With r2SCAN+rVV10, we obtain for MgTe in P4/nmm a m_h* (ab plane) of 0.89 m_0 and a hole effective mass along c of 0.41 m_0.
Calculations on Cs5Ga3Se7 in C2/m with r2SCAN+rVV10 yield an effective hole mass parallel to a of 3.4 m_0, an effective hole mass parallel to b of 3.6 m_0 and a hole effective mass m_h* normal to the (001) plane of 26 m_0.
With r2SCAN+rVV10, we obtain for Tl2Mg2US6 in C2/m a hole effective mass at 3 degrees from the crystallographic c direction of 0.80 m_0, an effective hole mass parallel to b of 3.6 m_0 and a valence-band hole effective mass at an angle of 3° to the reciprocal axis a* of 4.0 m_0.
With r²SCAN, we obtain for Ag4Mo5O17 in P-1 a hole band mass in a direction inclined at 14° to [100] of 1.4 m_0, a hole effective mass m_h* at 14° from [010] of 3.6 m_0 and a m_h* (16° from c*) of 20 m_0.
Calculations on MnGaCl5 in C2/c with r2SCAN+U+rVV10 yield a hole effective mass at 5 degrees from the crystallographic c direction of 1.6 m_0, a valence-band hole effective mass at an angle of 5° to the reciprocal axis a* of 9.9 m_0 and an effective hole mass parallel to b of 12 m_0.
With r2SCAN+rVV10, we obtain for Rb3BS3 in P21/c a hole band mass in a direction inclined at 13° to [100] of 3.6 m_0, an effective hole mass parallel to b of 10 m_0 and a m_h* (13° from c*) of 13 m_0.
With r2SCAN+U, we obtain for NaCo2AlF8 in P2/m a m_h* (16° from c*) of 37 m_0.
Calculations on Cs2AgBr3Cl in Amm2 with r2SCAN+rVV10 yield an effective hole mass parallel to b of 2.2 m_0 and a hole effective mass along c of 4.3 m_0.
Calculations on Mn2HfS4 in P4122 with r²SCAN yield a m_h* (ab plane) of 0.81 m_0 and a hole effective mass along c of 3.3 m_0.
With r²SCAN, we obtain for Sr2BiCmO6 in P21/c a m_h* (9° from c*) of 1.6 m_0, an effective hole mass parallel to b of 2.8 m_0 and a hole band mass in a direction inclined at 9° to [100] of 3.0 m_0.
With r2SCAN+rVV10, we obtain for Ba2CaIn2As4 in C2/m a hole effective mass along c of 0.27 m_0, a m_h* (⊥ bc plane) of 3.1 m_0 and an effective hole mass parallel to b of 3.1 m_0.
Calculations on RbHg(HF2)F4 in P-1 with r²SCAN yield a hole effective mass at 9 degrees from the crystallographic c direction of 2.0 m_0 and a hole effective mass m_h* at 15° from [010] of 10 m_0.
With r2SCAN+U, we obtain for BaNiF4 in Cmc21 a hole effective mass along c of 3.7 m_0.
With r2SCAN+rVV10, we obtain for CdS in P63mc a m_h* (ab plane) of 1.2 m_0 and a hole effective mass along c of 1.2 m_0. Experiment gives CdS (wurtzite, P63mc) a hole mass of 0.7 m_e (in the basal plane, heavy hole) and a hole mass of 0.81 m_e (along c, B valence band).
With r2SCAN+rVV10, we obtain for Rb2ScPuS4 in P2/m an effective hole mass parallel to a of 12 m_0 and an effective hole mass parallel to b of 32 m_0.
With r2SCAN+U, we obtain for LiW6CCl18 in P1 a valence-band hole effective mass at an angle of 9° to the reciprocal axis a* of 20 m_0 and a hole effective mass m_h* at 9° from [010] of 42 m_0.
With r2SCAN+U, we obtain for ZnFe2F6 in P21/c a hole band mass in a direction inclined at 7° to [100] of 29 m_0.
With r2SCAN+rVV10, we obtain for CaBi2O4 in C2/m a m_h* (24° from c*) of 1.5 m_0, an effective hole mass parallel to b of 4.3 m_0 and a hole band mass in a direction inclined at 24° to [100] of 6.4 m_0.
Calculations on KAuCl2 in R-3m with r2SCAN+rVV10 yield a m_h* (ab plane) of 2.0 m_0 and a hole effective mass along c of 1.7 m_0.
With r²SCAN, we obtain for CsPb2IF4 in P4/mmm a m_h* (ab plane) of 0.61 m_0.
Calculations on Cd(NH3)2F2 in C2/m with r2SCAN+rVV10 yield a hole effective mass at 3° from [101] of 0.93 m_0, a hole effective mass at 21 degrees from the crystallographic c direction of 3.3 m_0 and an effective hole mass parallel to b of 3.7 m_0.
Calculations on Cu2CoF8 in P-1 with r2SCAN+U+rVV10 yield an effective hole mass parallel to b of 6.6 m_0 and a hole effective mass at 3° from [10−1] of 38 m_0.
Calculations on CdMnV2O7 in C2 with r2SCAN+U yield a hole effective mass at 19° from [101] of 7.8 m_0, an effective hole mass parallel to b of 9.6 m_0 and an effective mass of holes in the [10−1] direction of 45 m_0.
Calculations on Cs2ZrSb2 in Ibam with r2SCAN+rVV10 yield a hole effective mass along c of 0.16 m_0, an effective hole mass parallel to b of 0.94 m_0 and an effective hole mass parallel to a of 3.0 m_0.